DFT results

Si2GeN4 (space group P21/m, no. 11) (biaxial ε∥ = +2.4%, (100) plane) was studied in DFT (PBEsol), where its maximum distance from Si to its first-shell neighbors equals 1.782 Å and its out-of-plane strain normal to (100) equals -1.843 %.
Within DFT (PBEsol), ordered Sn0.5Si0.5O2 (space group P2, no. 3) (biaxial ε∥ = +2.4%, (100) plane) is found to have a maximum distance from Si to its first-shell neighbors of 1.654 Å and an out-of-plane strain normal to (100) of -1.621 %.
Within DFT (PBE), SnSi2O6 (space group C2, no. 5) (at p = 6 GPa) is found to have a maximum distance from Si to its first-shell neighbors of 1.644 Å and a ΔV/V0 of -14.21 %.
Within DFT (PBEsol), La2HgPbSi2 (space group Imm2, no. 44) (ε_[100] = +0.75%, uniaxial) is found to have a maximum distance from Si to its first-shell neighbors of 2.639 Å and an average Poisson strain of -0.239 %.
Within DFT (PBE), GeSi2 (space group C2/c, no. 15) (biaxial ε∥ = -3.6%, (001) plane) is found to have a maximum distance from Si to its first-shell neighbors of 2.422 Å and an out-of-plane strain normal to (001) of 1.260 %.
HfZrTi2Si4 (space group Pm, no. 6) (ε_[010] = +1.5%, uniaxial) was studied in DFT (PBEsol), where its maximum distance from Si to its first-shell neighbors equals 2.837 Å and its average Poisson strain equals -0.422 %.
Within DFT (PBEsol), ordered Sn0.4Si0.6 (space group Imm2, no. 44) (biaxial ε∥ = -1%, (100) plane) is found to have a maximum distance from Si to its first-shell neighbors of 2.582 Å and an out-of-plane strain normal to (100) of 0.609 %.
Within DFT (r2SCAN), SnSi2CGe2 (space group Cm, no. 8) (biaxial ε∥ = -1.2%, (001) plane) is found to have a maximum distance from Si to its first-shell neighbors of 2.052 Å and an out-of-plane strain normal to (001) of 0.855 %.
Within DFT (r2SCAN), Na2ZnSiO4 (sodium zinc orthosilicate) (space group Pc, no. 7) (biaxial ε∥ = -1.2%, (001) plane) is found to have a maximum distance from Si to its first-shell neighbors of 1.642 Å and an out-of-plane strain normal to (001) of 1.373 %.
Sn2Si7C (space group P1, no. 1) (biaxial ε∥ = +1.2%, (001) plane) was studied in DFT (r2SCAN), where its maximum distance from Si to its first-shell neighbors equals 2.598 Å and its out-of-plane strain normal to (001) equals -0.500 %.
Within DFT (PBEsol), WTi3Si4 (space group Pm, no. 6) (ε_[100] = -1%, uniaxial) is found to have a maximum distance from Si to its first-shell neighbors of 2.711 Å and an average Poisson strain of 0.274 %.
ordered Ge0.75Si0.25O2 (space group C2, no. 5) (biaxial ε∥ = +2%, (001) plane) was studied in DFT (r2SCAN), where its maximum distance from Si to its first-shell neighbors equals 1.622 Å and its out-of-plane strain normal to (001) equals -0.536 %.